| Crystal | System | Theory | Remark | 0 K thermochemical threshold energy [eV] |
|---|---|---|---|---|
| dissociative ionization of gaseous PH2(NCO) into PH(NCO) + H⁺ + 2 e⁻ by electron impact | - | r2SCAN-D4//ωB97X-D3(BJ) | not checked against measurements | 16.68 |
| gas-phase dissociative electron attachment e⁻ + IrCp(CO)(CNMe) → Ir(CO)(CNMe)⁻ + Cp | CNMe: methyl isocyanide | B2GP-PLYP-D3(BJ)//ωB97X-D3(BJ) | not checked against measurements | 2.32 |
| the gas-phase dissociative ionization e⁻ + Mo(CO)2(PF3) → Mo(CO)2⁺ + PF3 + 2 e⁻ | - | ωB97M-V//ωB97X-D3(BJ) | not checked against measurements; far from the other functionals | 8.94 |
| gas-phase dissociative electron attachment e⁻ + TeMeCl → TeMe⁻ + Cl | - | ωB97M-V//ωB97X-D3(BJ) | not checked against measurements | 0.99 |
| gas-phase dissociative electron attachment e⁻ + ZrEtCl2 → ZrCl2⁻ + C2H5 | - | B2GP-PLYP-D3(BJ)//ωB97X-D3(BJ) | not checked against measurements | 1.52 |
| gas-phase dissociative ionization e⁻ + GaH(NEtMe) → GaH + NEtMe⁺ (rearranged) + 2 e⁻ | - | CCSD(T)//ωB97X-D3(BJ) | not checked against measurements | 6.89 |
| the gas-phase dissociative ionization e⁻ + MoO2S → MoOS + O⁺ + 2 e⁻ | - | B2GP-PLYP-D3(BJ)//ωB97X-D3(BJ) | not checked against measurements | 19.77 |
| polar dissociation of an isolated SiBrI3 molecule to SiBrI2⁺ and I⁻ by electron impact | - | B2GP-PLYP-D3(BJ)//ωB97X-D3(BJ) | not checked against measurements | 7.22 |